Computed values

Task: estimate the PBE result for cubic CaMgRb2F6 (Fm-3m).
Answer: calculated density 3.624 g cm⁻³, mean nearest-neighbour (NN) spacing 2.265 angstrom, length of lattice vector a 8.619 angstrom, average bond length from Mg to its 6 closest atoms 2.040 angstrom and average bond length from Ca to its 6 closest atoms 2.269 angstrom

Q: What does PBEsol give for triclinic ordered Mg0.75Zn0.25Cl2 (P1)?
A: The formation energy is -1.64 eV per atom.